Computed values

crystal & case & method & remark & net Ni loading per cycle at T = 100 °C [atoms/nm²] & net Ni loading per cycle at T = 200 °C [atoms/nm²] \\
\hline
thermal ALD of Ni on Ni(111) from Ni(CH2CHCH2)2, then HCOOH & doses: 10 Pa for 2 s then 100 Pa for 10 s, with 5 s purges & a mean-field microkinetic model on r²SCAN+rVV10//rev-vdW-DF2 (worse than guessing on published processes) & this model missed its lab check; the model has no sink for the precursor's carbon, so any that stays limits growth; no growth of Ni, with solid C favoured; that may be false, as this functional puts deposition too far uphill & 0.00 & 0.15 \\